1. wurtzite AlN (space group P63mc), Y on Al's site next to a vacancy of N, charge -1, spin 1, about Cs symmetry, nucleus: N with 4 Al at 1.88 to 1.91 Å, 4.2 Å from the atom with the most spin, mean of 2 alike: HSE06 hybrid DFT (remark: the ground state is unsure) isotropic ¹⁴N hfcc 6.49 MHz, dipolar hyperfine coupling T of ¹⁴N (A∥ = A_iso + 2T) 0.79 MHz, e²Qq/h (¹⁴N) 0.12 MHz, quadrupolar asymmetry parameter η_Q 0.89, ∫(ρ↑ − ρ↓) dV over the atom's Voronoi cell 0.032 electrons, s-orbital spin population in the atom's PAW sphere 0.004 electrons
2. gallium mononitride, Mn_{Ga}–As_{N} pair, charge 0, spin 2, about C3v symmetry, nucleus: N with 4 Ga at 1.99 to 2.01 Å, 2.54 Å from the atom with the most spin: PBEsol on HSE06 geometries isotropic ¹⁴N hfcc 1.03 MHz, dipolar hyperfine coupling T of ¹⁴N (A∥ = A_iso + 2T) 0.14 MHz, e²Qq/h (¹⁴N) 0.54 MHz, ∫(ρ↑ − ρ↓) dV over the atom's Voronoi cell 0.020 electrons
3. hexagonal boron nitride, O_{N}–Mg_{B} pair, at the measured lattice, charge -1, spin 1/2, about Cs symmetry, nucleus: N with 2 B at 1.38 to 1.39 Å and 1 Mg at 1.92 Å, 3.93 Å from the atom with the most spin, mean of 2 alike: r²SCAN on HSE06 geometries (remark: in a test radical the isotropic part was over 25% off the all-electron value) isotropic ¹⁴N hfcc 0.95 MHz, dipolar hyperfine coupling T of ¹⁴N (A∥ = A_iso + 2T) 0.20 MHz